DFT results

With r2SCAN meta-GGA, we obtain for substitutional tellurium in germanium (Ge) (defect charge of +2) a Te off-centering distance d_off of 0.00 Å.